Li6Fe5O12 in C2 / r2SCAN+U / average Bader volume of Li 2.8 Å3 / average Bader volume of Fe 7.1 Å3 / average Bader volume of O 13.0 Å3
Cs2HfIBr5 in #107 / r2SCAN+rVV10 / average Bader volume of Cs 38.0 Å3 / average Bader volume of Hf 12.6 Å3 / average Bader volume of I 45.5 Å3 / average Bader volume of Br 38.5 Å3
Sc2MgPt9 in P4/mmm / DFT (r2SCAN) / average Bader volume of Sc 9.0 Å3 / average Bader volume of Mg 5.0 Å3 / average Bader volume of Pt 18.2 Å3
Zr2Ti4Co3N3 in #15 / DFT (r2SCAN) / average Bader volume of Zr 13.8 Å3 / average Bader volume of Ti 9.1 Å3 / average Bader volume of Co 17.3 Å3 / average Bader volume of N 11.3 Å3
Ba3Al2(HPO3)6 in #148 / DFT (r2SCAN) / average Bader volume of Ba 23.8 Å3 / average Bader volume of Al 3.2 Å3 / average Bader volume of H 10.0 Å3 / average Bader volume of P 3.5 Å3 / average Bader volume of O 15.2 Å3
Cs2Th(AsO4)2 in #141 / DFT (r2SCAN) / average Bader volume of Cs 35.6 Å3 / average Bader volume of Th 17.4 Å3 / average Bader volume of As 8.1 Å3 / average Bader volume of O 17.1 Å3
Yb2Fe3Si5 in #128 / DFT (r2SCAN) / average Bader volume of Yb 14.1 Å3 / average Bader volume of Fe 12.7 Å3 / average Bader volume of Si 15.6 Å3
Ba2ScAlO5 in #8 / DFT (r2SCAN) / average Bader volume of Ba 24.9 Å3 / average Bader volume of Sc 8.9 Å3 / average Bader volume of Al 3.5 Å3 / average Bader volume of O 15.4 Å3